First-principles data

DFT-HSE06 predicts that an O atom (bonded to 1 O at 1.30 Å and 1 Si at 1.82 Å with an angle of 98°; bonded to the added O; 0.8 Å into the amorphous SiO2 from the interface) at interstitial O (charge +1; spin moment 1 μB; 0.1 Å into the amorphous Al2O3 from the interface) in a stack of a-Al$_{2}$O$_{3}$-coated a-SiO$_{2}$ (remark: one small model of the interface; a lower structure may be missing) has a q$_{IAO}$(O) in the ground state of -0.16 e.
DFT-HSE06 predicts that an O atom (bonded to 3 Al at 1.80 to 1.85 Å; 4.0 Å from the defect's centre; 2.8 Å into the amorphous Al2O3 from the interface) at an O vacancy (charge +2; 0.5 Å into the amorphous Al2O3 from the interface) in a stack of amorphous ZrO2 on amorphous Al2O3 (remark: one small model of the interface; includes a wider rearrangement of the stack) has a q$_{IAO}$(O) in the ground state of -0.89 e.
DFT-HSE06 gives an O atom (bonded to 1 N at 1.47 Å, 1 Ga at 1.93 Å and 1 In at 2.25 Å; bonded to the added N; 1.6 Å into the amorphous InGaZnO4 from the interface) at an O vacancy with added N (charge +1; 0.3 Å into the amorphous InGaZnO4 from the interface) in a stack of amorphous SiO2 on amorphous InGaZnO4 (remark: one small model of the interface; includes a wider rearrangement of the stack) a q$_{IAO}$(O) in the ground state of -0.52 e.
DFT-HSE06 predicts that an O atom (bonded to 1 Si at 1.62 Å and 1 Sb at 2.01 Å with an angle of 148°; bonded to the added Sb; 0.1 Å into the amorphous SiO2 from the Si/SiO2 interface at the channel's upper face) at a Si dangling bond (backed by two Si and one O) with Sb in place of the Si (charge 0; 0.3 Å into the Si from the Si/SiO2 interface at the channel's upper face) in a stack of HfO$_{2}$/SiO$_{2}$/Si(001) (remark: one small model of the interface) has a q$_{IAO}$(O) in the ground state of -0.92 e.
DFT-HSE06 predicts that an O atom (bonded to 1 H at 0.97 Å and 2 Si at 1.79 to 1.80 Å; bonded to the added H; 0.5 Å into the amorphous SiO2 from the interface) at N on C's site with added H (charge +2; 0.5 Å into the 4H-SiC from the interface) in a stack of SiO$_{2}$-covered 4H-SiC(11-20) (remark: one small model of the interface) has a q$_{IAO}$(O) in the ground state of -0.72 e.
DFT-HSE06 gives an O atom (bonded to 3 Al at 1.84 to 1.86 Å; 2.7 Å from the defect's centre; 5.0 Å into the amorphous Al2O3 from the interface at the Ga face (0001) of Al0.25Ga0.75N) at an O vacancy (charge +2; 3.6 Å into the amorphous Al2O3 from the interface at the Ga face (0001) of Al0.25Ga0.75N) in a stack of Al$_{2}$O$_{3}$ layer on the (0001) surface of Al$_{0.25}$Ga$_{0.75}$N (remark: one small model of the interface; the glass has partly ordered; includes a wider rearrangement of the stack) a q$_{IAO}$(O) in the ground state of -0.88 e.